First-principles data

r2SCAN gives ScAmSe3 (space group Cmcm, #63) a net spin moment of 1.20 Bohr magnetons per atom.

r2SCAN predicts that Cr2P3 (space group C2/m, #12) has a net spin moment of 0.00 Bohr magnetons per atom.

r2SCAN predicts that Cs2PuO3 (space group Cmc21, #36) has a net spin moment of 0.00 Bohr magnetons per atom.

r2SCAN gives ScTi2Al2 (space group P4/mbm) a net spin moment of 0.00 Bohr magnetons per atom.